DFT results

formula & space group & system & functional & remark & result \\
\hline
CoSi (cobalt monosilicide) & P2$_{1}$3, no. 198 & V$_{Si}$ center & r²SCAN & not checked against measurements & migration volume ΔV$_{m}$ 3.1 Å³; magnitude of the unstable-mode frequency at the saddle point 3.4 THz \\
LaSi$_{2}$ (lanthanum disilicide) & I4$_{1}$/amd, no. 141 & V$_{Si}$ center & r²SCAN & not checked against measurements & ΔV$_{m}$ (c axis) -3.6 Å³; ν* (Vineyard), ∥ c 85 THz; absolute value of the imaginary vibrational frequency at the transition state for the jump along the c axis 4.7 THz \\
Al6Re & Cmcm & Al-Re divacancy & r²SCAN & not checked against measurements; a lower path may exist; may depend on the cell's size; uses lower magnetic states in which it wasn't relaxed & ΔV$_{m}$ (c axis) -0.8 Å³; ν* (Vineyard), ∥ c 73 THz; absolute value of the imaginary vibrational frequency at the transition state for the jump along the c axis 2.3 THz \\
Rh$_{2}$Si & Pnma, no. 62 & V$_{Rh}$ center & r²SCAN & not checked against measurements & ΔV$_{m}$ (c axis) 2.5 Å³; ν* (Vineyard), ∥ c 18 THz; absolute value of the imaginary vibrational frequency at the transition state for the jump along the c axis 3.4 THz \\
ZrSi (zirconium monosilicide) & Cmcm, no. 63 & V_ZrV_Si & r²SCAN & not checked against measurements & migration volume ΔV$_{m}$ (∥ a) -3.8 Å³; Vineyard attempt frequency along a 130 THz; magnitude of the unstable-mode frequency at the saddle point along the a direction 2.3 THz \\
Pd$_{2}$Al$_{3}$ & P$\bar{3}$m1, no. 164 & Al$_{i}$ center & r²SCAN & not checked against measurements & in-plane migration volume ΔV$_{m}$ (basal plane) 2.9 Å³; Vineyard prefactor of the jump rate, basal-plane hop 3.1 THz; magnitude of the imaginary frequency at the saddle point for basal-plane migration 3.0 THz \\
Mo5Si3 & I4/mcm & Si on Mo's site paired with one Mo vacancy & r²SCAN & not checked against measurements; a lower path may exist & in-plane migration volume ΔV$_{m}$ (basal plane) 8.7 Å³; Vineyard prefactor of the jump rate, basal-plane hop 2.0 THz; magnitude of the imaginary frequency at the saddle point for basal-plane migration 3.0 THz \\
IrSi (iridium monosilicide) & Pnma, no. 62 & complex of one Ir atom on an Si site and one Si vacancy & r²SCAN & not checked against measurements; the perfect crystal would probably distort at 0 K; a lower path may exist; the crystal distorts easily, so it may depend on the cell & migration volume ΔV$_{m}$ (∥ a) 5.2 Å³; Vineyard attempt frequency along a 2.9 THz; magnitude of the unstable-mode frequency at the saddle point along the a direction 2.7 THz \\